With DFT-PBE, we obtain for ordered Sr0.875Ca0.125TiO3 (#221) (-0.5% isotropic strain within the (111) plane) an energy relative to the unstrained cell of 0.777 meV/atom and a mean in-plane stress, positive in tension of -1.779 GPa. With DFT-PBE, we obtain for B8N7P (#8) (uniaxial strain ∥ [100]: -0.8%) an energy relative to the unstrained cell of 1.098 meV/atom and a uniaxial stress, positive in tension of -6.298 GPa. Calculations on wurtzite CdTe (P63mc) (-1% biaxial strain in the (0001) plane) with DFT-PBEsol yield an energy relative to the unstrained cell of 1.818 meV/atom and a mean in-plane stress, positive in tension of -0.751 GPa. Calculations on TiWRu3Ni3 intermetallic (#25) (+4.5% isotropic strain within the (100) plane) with PET-OMat-S (machine-learned potential) yield an energy relative to the unstrained cell of 36.36 meV/atom and a mean in-plane stress, positive in tension of 8.863 GPa. With DFT (LDA), we obtain for ordered Sn0.5Ge0.5O (#129) (-3% isotropic strain within the (001) plane) an energy relative to the unstrained cell of 21.51 meV/atom and a mean in-plane stress, positive in tension of -8.144 GPa. Calculations on MnNiCl4 (Cmmm) (+0.75% shear strain between [001] and [010]) with PET-OMat-S (machine-learned potential) yield an energy relative to the unstrained cell of 0.078 meV/atom and a shear stress of 0.150 GPa. Calculations on fcc Ca (uniaxial strain ∥ [001]: -3%) with MEAM (force field) yield an energy relative to the unstrained cell of 1.239 meV/atom and a uniaxial stress, positive in tension of -0.285 GPa. Calculations on a freestanding sheet of molybdenum telluride (MoTe2) (uniaxial strain ε_yy = +0.8%, y in-plane and ⊥ shortest lattice vector) with CHGNet 0.3.0+D3(BJ) (machine-learned potential) yield an energy relative to the unstrained cell of 0.390 meV/atom and a uniaxial stress, positive in tension of 0.466 N/m. With MACE-MPA-0 (machine-learned potential), we obtain for ordered Mg0.5Zn0.5S0.5Se0.5 (#156) (+1.2% isotropic strain within the (0001) plane) an energy relative to the unstrained cell of 2.179 meV/atom and a mean in-plane stress, positive in tension of 1.221 GPa. With DFT-PBE, we obtain for Ga2AlSb3 (Imm2) (+3.6% biaxial strain in the (001) plane, other dimensions held) (remark: doubtful) an energy relative to the unstrained cell of 22.65 meV/atom. With PET-OMAD-S (machine-learned potential), we obtain for ordered Sr5Ge1.5Si1.5 (#22) (-1.5% isotropic strain within the (100) plane) an energy relative to the unstrained cell of 1.995 meV/atom and a mean in-plane stress, positive in tension of -0.848 GPa. With MACE-MPA-0 (machine-learned potential), we obtain for La3Ti2N3O4 (I-4m2) (+2% uniaxial strain along [110]) an energy relative to the unstrained cell of 3.820 meV/atom and a uniaxial stress, positive in tension of 4.528 GPa. With rigid-ion Morse (force field), we obtain for Mg3ZnO4 (Cmmm) (-0.8% uniaxial strain along [010]) an energy relative to the unstrained cell of 0.473 meV/atom and a uniaxial stress, positive in tension of -2.044 GPa. Calculations on Cs4ClBr3 (Cmmm) (-0.5% biaxial strain in the (001) plane) with PET-MAD-S 1.6 (machine-learned potential) yield an energy relative to the unstrained cell of 0.227 meV/atom and a mean in-plane stress, positive in tension of -0.175 GPa. With PET-MAD-S 1.6 (machine-learned potential), we obtain for ordered PtPdGe0.5Si0.5 (#8) (uniaxial strain ∥ [010]: -1.2%) (remark: doubtful) an energy relative to the unstrained cell of 0.468 meV/atom and a uniaxial stress, positive in tension of -0.664 GPa. Calculations on MoSSe (#187) (+1.8% shear deformation between [1-100] and [11-20]) with GFN1-xTB (tight binding) yield an energy relative to the unstrained cell of 0.978 meV/atom and a shear stress of 0.918 GPa. With SevenNet-0 (machine-learned potential), we obtain for CoRuNi2Ge4 (Pm) (+2.4% uniaxial strain along [010], other dimensions held) (remark: doubtful: it relaxed to a cell whose proportions differ from the given one's by over 8%) an energy relative to the unstrained cell of 3.409 meV/atom and a uniaxial stress, positive in tension of 3.160 GPa. Calculations on ordered GaP0.5As0.5 (#156) (under biaxial strain of +3% in the (0001) plane, other dimensions fixed) with DFT-PBEsol yield an energy relative to the unstrained cell of 20.80 meV/atom and a mean in-plane stress, positive in tension of 5.039 GPa. Calculations on calcium hafnium cadmium carbide (Ca3Hf3Cd2C2) (#115) (-1.5% isotropic strain within the (001) plane) with DFT-PBEsol yield an energy relative to the unstrained cell of 4.919 meV/atom and a mean in-plane stress, positive in tension of -2.680 GPa. With DFT-PBEsol, we obtain for orthorhombic NbPO5 (uniaxial strain ∥ [100]: -1%) an energy relative to the unstrained cell of 0.891 meV/atom and a uniaxial stress, positive in tension of -1.770 GPa. Calculations on gallium nitride (GaN) (uniaxial strain ∥ [0001]: -1.5%) with PBE+D3(BJ) yield an energy relative to the unstrained cell of 2.777 meV/atom and a uniaxial stress, positive in tension of -5.034 GPa. Calculations on TiSi5C6 (#156) (uniaxial strain ∥ [11-20]: +0.5%) with DFT-PBEsol yield an energy relative to the unstrained cell of 0.292 meV/atom and a uniaxial stress, positive in tension of 1.960 GPa. With PET-OMAD-S (machine-learned potential), we obtain for 10H-SiC (#156) (uniaxial strain ∥ [1-100]: +2%) an energy relative to the unstrained cell of 5.626 meV/atom and a uniaxial stress, positive in tension of 8.669 GPa. With PET-OMat-S (machine-learned potential), we obtain for Ti3NbCo12 intermetallic (#65) (under biaxial strain of -2.25% in the (010) plane, other dimensions fixed) an energy relative to the unstrained cell of 17.61 meV/atom and a mean in-plane stress, positive in tension of -11.74 GPa.